Compound	Symmetry	Theory	Result
NbRuTa	Fmm2, #42	MACE-MPA-0 (machine-learned potential)	highest Γ-point phonon frequency of the simulation cell 235.0 cm-1; formation energy referenced to the I4/mmm phases of Ta₂Ru and Nb₂Ru -12.22 meV per atom
Al₂AsInPSb	C2, #5	DFT (PBEsol)	G_Hill 31.69 GPa; E_VRH 81.57 GPa; highest Γ-point phonon frequency of the simulation cell 386.3 cm-1; formation energy referenced to the Imm2 phases of InAl₂P₂Sb and InAl₂As₂Sb 0.194 meV per atom; isotropic Poisson ratio (VRH) 0.287; calculated Vickers hardness (empirical relation) 4.785 GPa
Cu₅InTe	P4/mmm, #123	DFT (PBEsol)	heat of formation 0.09 eV atom⁻¹
AlAs₃B₂	I4̄m2, #119	PET-OMat-S (machine-learned potential)	V/N 16.9 Å³ per atom